Calculated properties

Calculations on HfCl4 adsorbed on a full inhibitor layer of methanethiol (bound by MeSH + OH* → CH3S* + H2O; 3.3 per nm²), less one molecule per cell, on amorphous HfO2 with 6.7 OH per nm² (1.19 nm² cell) with HSE06-D3(BJ)//r²SCAN+rVV10 (remark: not checked against measurements; one patch of a glass that a learned potential made) yield a molecular adsorption energy (negative if bound) of -1.87 eV.